| Compound | Symmetry | Case | Method | Remark | Result | expt. |
|---|---|---|---|---|---|---|
| ZnSn2O3 | No. 71 | - | GGA-PBEsol | - | electronic DOS in a window of about ±0.2 eV centered on the Fermi energy 0.132 states/eV per atom | - |
| ordered PbS0.5Te0.5 | No. 12 | -1.5% [001] uniaxial strain | GGA-PBEsol | - | lattice parameter a 7.564 Å; b 13.28 Å; unit-cell parameter c 7.432 Å; density ρ 8.138 g/cm³; mean nearest-neighbour (NN) spacing 2.971 Å; minimum first-shell distance around S 2.886 Å | - |
| Al2NP | No. 160 | -2.25% [0001] uniaxial strain | GGA-PBE | - | average volume per atom 15.1 Å3/atom | - |
| V6O7F5 | No. 38 | Amm2 site ordering, fraction of unlike pairs = 62% | HSE | - | maximum site-projected spin moment 1.569 μB | - |
| ordered Ge2.5Si0.5N4 | No. 6 | [010]–[001] shear strain: +1.2% | GGA-PBE | - | strain energy Es 0.397 meV/atom; τ 0.857 GPa | - |
| ordered Hf0.5Zr0.5O2 | No. 123 | at p = 8 GPa | mBJ | - | average electron effective mass 1.12 m_0 | - |
| ordered AlAs0.25P0.75 | No. 215 | - | GFN1-xTB (tight binding) | - | isotropic shear modulus μ (Hill approximation) 35.77 GPa; E_VRH 91.61 GPa; C11 101.2 GPa; C12 53.90 GPa; C44 47.23 GPa; ν (Hill average) 0.281 | - |
| Ga2Pd | No. 140 | - | PET-MAD-S 1.6 (machine-learned potential) | without LO-TO splitting | ω_max(Γ) 254 1/cm | - |
| HfSSe | - | free-standing 2D crystal, biaxial in-plane strain ε = +2% | r²SCAN | - | strain energy Es 8.991 meV/atom; average in-plane stress (tensile positive) 1.814 N/m | - |
| Zr4Al2CO | P312 | - | optB88-vdW | doubtful: it includes the strain energy of another functional's geometry | ΔEf -1.22 eV per atom | - |
| Pt2Ge | No. 194 | at p = 6 GPa | GGA-PBEsol | - | electronic DOS in a window of about ±0.2 eV centered on the Fermi energy 0.671 states/eV per atom | - |
| Ti2V2Si3Pd | No. 6 | +2% axial strain along [001] at fixed cross-section | GGA-PBE | - | electronic DOS in a window of about ±0.2 eV centered on the Fermi energy 0.769 states/eV per atom; strain energy Es 3.568 meV/atom; uniaxial stress (tension positive) 3.830 GPa | - |
| HfMo2 | Fd-3m | - | GGA-PBEsol | - | electronic DOS in a window of about ±0.2 eV centered on the Fermi energy 0.518 states/eV per atom | - |
| BaPbHf2O6 | Amm2 | - | LDA | doubtful | hole effective mass mh* harmonically averaged over directions 1.571 m_0 | - |
| V2Zn2FeO8 | No. 64 | - | r²SCAN | - | magnetic moment 0.31 μB/atom | - |
| CrAgSSe | No. 160 | +1.5% [0001] uniaxial strain | LDA | - | maximum site-projected spin moment 3.171 μB | - |
| CrFeNi2 | Pmmm | -1.6% biaxial strain in the (001) plane | SevenNet-l3i5 (machine-learned potential) | - | average volume per atom 10.9 Å3/atom | - |
| ordered GeTe0.5Se0.5 | - | free-standing 2D crystal, uniaxial ε = -1% along the shortest lattice translation | GGA-PBE | - | resulting in-plane strain in the transverse direction 0.807 % | - |
| WTiNb2Ta2N6 | No. 174 | - | revPBE | - | calculated electronic band gap 0.00 eV | - |
| Ca2ZrTiO6 | I4/m | - | LDA | doubtful | hole effective mass mh* harmonically averaged over directions 0.736 m_0 | - |
| MoSSe | - | sheet | vdW-DF-cx | doubtful | CBM depth below vacuum 3.75 eV | - |
| LaSi2NbO8 | I-4m2 | +2.4% biaxial strain in the (100) plane | LDA | doubtful: the k-points may have missed a band edge, or a crossing of bands | average electron effective mass 2.61 m_0 | - |
| wurtzite aluminium antimonide | - | - | PET-OMAD-S (machine-learned potential) | - | ΔEf -0.12 eV per atom | AlSb (zincblende, F-43m): formation enthalpy -50.2 kJ/mol (300 K) |
| Pt9Fe2Mn | No. 123 | - | r²SCAN | - | electronic DOS in a window of about ±0.4 eV centered on the Fermi energy 0.695 states/eV per atom; electron spin polarization in an energy window around EF -11.71 %; maximum site-projected spin moment 4.082 μB | - |
| Ge2Si | No. 44 | at p = 4 GPa | HSE | - | calculated electronic band gap 1.03 eV | - |
| ordered Mg0.75Zn0.25O | No. 8 | - | HSE06@PBE | - | calculated electronic band gap 3.95 eV | - |
| B2NP | No. 187 | at p = 1 GPa | LDA | - | average electron effective mass 0.08 m_0 | - |
| Bi2LaLi | No. 129 | +1.5% [110] uniaxial strain | GGA-PBEsol | - | average volume per atom 27.4 Å3/atom | - |
| anti-Ruddlesden-Popper Sr4Sb2O | - | - | HSE06@PBE | - | calculated minimum direct energy gap 1.817 eV | - |
| Zn6S2Se3Te | No. 156 | [0001]–[1-100] shear strain: +3% | PBE+D3(BJ)+U | - | average electron effective mass 0.14 m_0 | - |
| ordered ZrSe0.5Te1.5 | No. 156 | P3m1 site ordering, fraction of unlike pairs = 20% | PBE+D3(BJ) | - | average volume per atom 28.0 Å3/atom | - |
| Mg2InPO2 | I4/mmm | - | SevenNet-l3i5 (machine-learned potential) | without LO-TO splitting | ω_max(Γ) 524 1/cm | - |